Calculated properties

* vacancy-ordered double perovskite Cs2ZrCl6: r2SCAN+rVV10 magnetic moment 0.00 μ_B/atom
* orthorhombic BaPbBiSb (No. 47): r2SCAN+rVV10 magnetic moment 0.00 μ_B/atom
* MoO3 (C2): r2SCAN+rVV10 magnetic moment 0.00 μ_B/atom
* rhombohedral Ge2Te3I4 (No. 166): r2SCAN+D4 magnetic moment 0.00 μ_B/atom
* hexagonal LaNi2Be3Al6 (No. 191): PBE magnetic moment 0.00 μ_B/atom
* wurtzite ZnO (P63mc): r2SCAN magnetic moment 0.00 μ_B/atom [expt.: ZnO (P63mc): saturation moment per atom = 0.0045 μB (298 K, defect-induced, 480 nm sputtered oxygen-tuned film; thicker films diamagnetic, SQUID magnetometry)]
* orthorhombic HfTi2N2 (No. 65): r2SCAN magnetic moment 0.00 μ_B/atom
* rhombohedral Na4Hf3F15 (No. 148): r2SCAN (remark: the magnetic order is undecided) magnetic moment 0.05 μ_B/atom
* hexagonal YIrP (No. 194): r2SCAN magnetic moment 0.00 μ_B/atom
* tetragonal BaPdSi3 (No. 107): r2SCAN magnetic moment 0.00 μ_B/atom
* tetragonal Zn4SbPI2 (No. 82): r2SCAN+rVV10 magnetic moment 0.00 μ_B/atom
* monoclinic Cs2TiO2F2 (No. 8): r2SCAN+rVV10 magnetic moment 0.00 μ_B/atom
* monoclinic Li2TiVO4 (No. 10): r2SCAN+U (remark: the magnetic order is undecided) magnetic moment 0.00 μ_B/atom
* orthorhombic GaAl4 (No. 63): r2SCAN magnetic moment 0.00 μ_B/atom
* rhombohedral CsSbSe2 (No. 166): r2SCAN magnetic moment 0.00 μ_B/atom
* Ba3CaP2Br2 (Cm): r2SCAN+rVV10 magnetic moment 0.00 μ_B/atom